Simulation summary

compound  case  theory  remark  mean adsorption energy per H atom (H taken from gaseous ½ H2, negative if exothermic) [eV]
layer of atomic H on the Ru(0001) surface  15.7 H atoms/nm²  RPBE on rescaled rev-vdW-DF2 geometries  the same calculation in rev-vdW-DF2 missed its lab check on pure metals  -0.41
layer of atomic H on the stepped Mo(321) surface  10.8 H atoms/nm²  RPBE on rescaled rev-vdW-DF2 geometries  the same calculation in rev-vdW-DF2 missed its lab check on pure metals  -0.61